Computed values

GaCl in Fm-3m by HSE06 -> valence band complexity factor Nv*K* from HSE06 3.8, smallest eigenvalue of the HSE06 hole effective mass tensor 0.37 mₑ, HSE06-calculated hole mass mh along the highest-mass direction 0.37 mₑ
Cd3Te2S in Cc by HSE06 -> valence band complexity factor Nv*K* from HSE06 1.0, smallest eigenvalue of the HSE06 hole effective mass tensor 0.32 mₑ, HSE06-calculated hole mass mh along the highest-mass direction 1.10 mₑ, smallest HSE06 direct gap between the top two valence bands near the band edge 0.08 eV, assured hole Fermi surface complexity factor (HSE06) 1.0, assured DOS mass md* for holes from HSE06 0.55 mₑ
Li6Mg2SnS6 in R-3 by HSE06 -> valence band complexity factor Nv*K* from HSE06 6.2, smallest eigenvalue of the HSE06 hole effective mass tensor 1.34 mₑ, HSE06-calculated hole mass mh along the highest-mass direction 2.35 mₑ, smallest HSE06 direct gap between the top two valence bands near the band edge 1.18 eV, assured hole Fermi surface complexity factor (HSE06) 6.2, assured DOS mass md* for holes from HSE06 5.28 mₑ
MnAlSi in Fdd2 by HSE06 (remark: without spin-orbit coupling) -> valence band complexity factor Nv*K* from HSE06 2.7, smallest eigenvalue of the HSE06 hole effective mass tensor 0.34 mₑ, HSE06-calculated hole mass mh along the highest-mass direction 1.28 mₑ, smallest HSE06 direct gap between the top two valence bands near the band edge 0.86 eV, assured hole Fermi surface complexity factor (HSE06) 2.7, assured DOS mass md* for holes from HSE06 0.88 mₑ
SrPbSe2 in I41/amd, carriers: both by HSE06 -> valence band complexity factor Nv*K* from HSE06 13.3, assured hole Fermi surface complexity factor (HSE06) 13.3, smallest HSE06 direct gap between the top two valence bands near the band edge 0.02 eV, average effective mass of the heavier carrier (HSE06) 0.29 mₑ
tetragonal scheelite BiVO4 by HSE06 -> valence band complexity factor Nv*K* from HSE06 6.5, smallest eigenvalue of the HSE06 hole effective mass tensor 1.07 mₑ, HSE06-calculated hole mass mh along the highest-mass direction 1.62 mₑ, smallest HSE06 direct gap between the top two valence bands near the band edge 0.63 eV, assured hole Fermi surface complexity factor (HSE06) 6.5, assured DOS mass md* for holes from HSE06 4.19 mₑ
WMoN4 in P-6m2 by HSE06 -> valence band complexity factor Nv*K* from HSE06 1.0, smallest eigenvalue of the HSE06 hole effective mass tensor 0.35 mₑ, HSE06-calculated hole mass mh along the highest-mass direction 0.56 mₑ, smallest HSE06 direct gap between the top two valence bands near the band edge 0.20 eV, assured hole Fermi surface complexity factor (HSE06) 1.0, assured DOS mass md* for holes from HSE06 0.40 mₑ
NbV3O10 in P-4m2 by HSE06 -> valence band complexity factor Nv*K* from HSE06 1.0, smallest eigenvalue of the HSE06 hole effective mass tensor 2.10 mₑ, HSE06-calculated hole mass mh along the highest-mass direction 3.03 mₑ, smallest HSE06 direct gap between the top two valence bands near the band edge 0.75 eV, assured hole Fermi surface complexity factor (HSE06) 1.0, assured DOS mass md* for holes from HSE06 2.28 mₑ
defect chalcopyrite HgAl2Te4, carriers: both by HSE06 -> valence band complexity factor Nv*K* from HSE06 0.7, assured hole Fermi surface complexity factor (HSE06) 0.7, smallest HSE06 direct gap between the top two valence bands near the band edge 0.11 eV, average effective mass of the heavier carrier (HSE06) 0.50 mₑ
InAlO2 in Fd-3m by HSE06 -> valence band complexity factor Nv*K* from HSE06 0.9, smallest eigenvalue of the HSE06 hole effective mass tensor 0.27 mₑ, HSE06-calculated hole mass mh along the highest-mass direction 0.27 mₑ, smallest HSE06 direct gap between the top two valence bands near the band edge 0.47 eV, assured hole Fermi surface complexity factor (HSE06) 0.9, assured DOS mass md* for holes from HSE06 0.25 mₑ
SnGeO3 in R-3 by HSE06 -> valence band complexity factor Nv*K* from HSE06 1.2, smallest eigenvalue of the HSE06 hole effective mass tensor 0.33 mₑ, HSE06-calculated hole mass mh along the highest-mass direction 0.90 mₑ, smallest HSE06 direct gap between the top two valence bands near the band edge 2.48 eV, assured hole Fermi surface complexity factor (HSE06) 1.2, assured DOS mass md* for holes from HSE06 0.63 mₑ
Al2BiP in I-42d by HSE06 -> valence band complexity factor Nv*K* from HSE06 0.9, smallest eigenvalue of the HSE06 hole effective mass tensor 0.35 mₑ, HSE06-calculated hole mass mh along the highest-mass direction 0.75 mₑ, smallest HSE06 direct gap between the top two valence bands near the band edge 0.08 eV, assured hole Fermi surface complexity factor (HSE06) 0.9, assured DOS mass md* for holes from HSE06 0.51 mₑ
Si(SO4)2 in P-3 by HSE06 -> valence band complexity factor Nv*K* from HSE06 2.3, smallest eigenvalue of the HSE06 hole effective mass tensor 2.17 mₑ, HSE06-calculated hole mass mh along the highest-mass direction 5.18 mₑ, smallest HSE06 direct gap between the top two valence bands near the band edge 0.02 eV, assured hole Fermi surface complexity factor (HSE06) 2.1, assured DOS mass md* for holes from HSE06 4.64 mₑ
NaCa2SbO in P4/mmm by HSE06 -> valence band complexity factor Nv*K* from HSE06 1.5, smallest eigenvalue of the HSE06 hole effective mass tensor 0.13 mₑ, HSE06-calculated hole mass mh along the highest-mass direction 0.52 mₑ, smallest HSE06 direct gap between the top two valence bands near the band edge 0.02 eV, assured hole Fermi surface complexity factor (HSE06) 1.5, assured DOS mass md* for holes from HSE06 0.34 mₑ
AlSiP in Pmn2_1 by HSE06 -> valence band complexity factor Nv*K* from HSE06 3.8, smallest eigenvalue of the HSE06 hole effective mass tensor 0.15 mₑ, smallest HSE06 direct gap between the top two valence bands near the band edge 0.13 eV, assured hole Fermi surface complexity factor (HSE06) 3.8, assured DOS mass md* for holes from HSE06 0.87 mₑ
Y3AsN4 in R3m by HSE06 -> valence band complexity factor Nv*K* from HSE06 1.0, smallest eigenvalue of the HSE06 hole effective mass tensor 0.36 mₑ, HSE06-calculated hole mass mh along the highest-mass direction 0.86 mₑ, smallest HSE06 direct gap between the top two valence bands near the band edge 2.71 eV, assured hole Fermi surface complexity factor (HSE06) 1.0, assured DOS mass md* for holes from HSE06 0.59 mₑ